crystal & symmetry & system & method & remark & result \\
\hline
RhAl (rhodium aluminide) & Pm$\bar{3}$m & tungsten dopant on an aluminum site & r2SCAN meta-GGA & - & Bader charge of W 0.98 e; magnetic moment of W 0 μB; relaxation volume 6.7 Å³; shortest W-Rh distance 2.59 Å; shortest W-Al distance 3.00 Å \\
clean (110) surface of tungsten & - & surface W atom (bonded to H and 10 W, and to C of the adsorbate; level with the adsorbate-free surface's top heavy atom; one of 3 alike) beside the adsorbed product of the step C5H5* → C5H4* + H* (earlier: Cp is adsorbed alone), surface concentration Γ = 0.88 nm⁻² & r2SCAN on r2SCAN+rVV10 geometries & the product may have lower forms & Bader charge of W (ground state) 0.10 e; Bader charge of W (with the core hole, counting its charge) -0.47 e; range of the initial-state W 4f7/2 shifts over the like atoms (highest less lowest) 0.19 eV \\
orthorhombic Hf$_{0.5}$Zr$_{0.5}$O$_2$ film between (001)-oriented tungsten electrodes, with 6.0 extra oxygen atoms per square nanometer & - & W atom (bonded to 1 N at 1.93 Å, 1 O at 2.03 Å and 6 W at 2.57 to 3.47 Å; bonded to the added N; in the electrode's outer plane that the polarization points towards) at N on O's site (in the electrode's outer plane that the polarization points towards) in a stack & r2SCAN meta-GGA & one small model of the interface; the stack has a lower, rebuilt form; includes a wider rearrangement of the stack; atoms move off their sites & Bader charge of W (ground state) 0.83 e \\
α-quartz SiO$_2$(10$\bar{1}$0) (vicinal silanol density 7.6 nm⁻²) & - & W atom (in F5W; bonded to 5 F, and to O of the surface) of the adsorbed product of the step O-H* + WF6 → O-WF5* + HF, surface concentration Γ = 0.76 nm⁻² & r2SCAN on r2SCAN+rVV10 geometries & the product may have lower forms; less sure, as electrons probably drifted into a level that the hole pulls down & Bader charge of W (with the core hole, counting its charge) 3.22 e; adsorbate's gain of Bader electrons with the core hole (which overstates the charge transfer) 0.47 \\
bare monoclinic ZrO2(-111) & - & W atom (bonded to 6 F, and to O of the surface) of intact adsorbed WF6, coverage 0.75 per nm² & r2SCAN on r2SCAN+rVV10 geometries & at best metastable, as a reacted form is lower; less sure, as electrons probably drifted into a level that the hole pulls down & Bader charge of W (with the core hole, counting its charge) 3.11 e; adsorbate's gain of Bader electrons with the core hole (which overstates the charge transfer) 0.64 \\
hydroxylated β-Ga2O3(010), with 5.8 terminal OH and 5.8 bridging OH per nm² & - & W atom (in F5W; bonded to 5 F, and to O of the surface) of the adsorbed product of the step O-H* + WF6 → O-WF5* + HF, coverage 0.73 per nm² & r2SCAN on r2SCAN+rVV10 geometries & the product may have lower forms; less sure, as electrons probably drifted into a level that the hole pulls down & Bader charge of W (with the core hole, counting its charge) 3.16 e; adsorbate's gain of Bader electrons with the core hole (which overstates the charge transfer) 0.58 \\
AlN(10-10), with one NH2 on each top Al and one H on each top N & - & W atom (in F5W; bonded to 5 F, and to 2 N of the surface) of reacted WF6 (split into F5H2NW (with NH2 from the slab, on N) and F (on Al)), coverage 1.08 per nm² & r2SCAN on r2SCAN+rVV10 geometries & other products may be lower; less sure, as electrons probably drifted into a level that the hole pulls down & Bader charge of W (with the core hole, counting its charge) 2.96 e; adsorbate's gain of Bader electrons with the core hole (which overstates the charge transfer) 0.76 \\